Calculated properties

negatively charged NV center with a side-site silicon atom in diamond strained by (−1.4%, +0.4%, +1%)
functional: our DFT code (PBE, 216 sites)
axial zero-field splitting (ZFS) constant D: 2413 MHz
rhombic zero-field splitting parameter E: 195 MHz
¹³C Fermi contact term at C1: 137 MHz

singly negative NV centre with back-site carbon in zinc-blende SiC subjected to a lattice strain of (−0.8, −0.8, 0) percent
functional: PBE spin-spin tensor
axial zero-field splitting (ZFS) constant D: 2108 MHz
rhombic zero-field splitting parameter E: 448 MHz

ClV⁺ in 3C-SiC with back C at (+0.8, −0.6, 0)% strain
functional: VASP (HSE06)
axial zero-field splitting (ZFS) constant D: 2490 MHz
rhombic zero-field splitting parameter E: 562 MHz
¹³C Fermi contact term at C1: 57.7 MHz
anisotropic component b of the hyperfine interaction with ¹³C at C1: 31.3 MHz